Simulation summary

r2SCAN+rVV10 predicts that Rb₃Y₃PaSe₈ (R3̄m) has a shear modulus of 21.5 GPa, a Young's modulus of 53.4 GPa, a Poisson ratio of 0.24, a density of 4.76 g/cm³, a hydrostatic bulk modulus of 34.1 GPa and a universal anisotropy index of 0.64.